Calculated properties

compound, case, theory, remark, "doped-to-undoped band velocity ratio at the Fermi surface, corrected for supercell band folding", unfolded-band spectral weight at kF [%], relative I weight in the band's Fermi-surface states [%], contribution of the replaced host atom to the band at the Fermi surface before doping [%]
ZnO (P63mc) with I on 1.39% of the O sites (5.9×10²⁰ cm⁻³), "periodic array of neutral dopants, at the undoped r2SCAN lattice, no spin-orbit coupling", LAK on r²SCAN geometries, not checked against measurements, 1, 97, 0.8, 0.7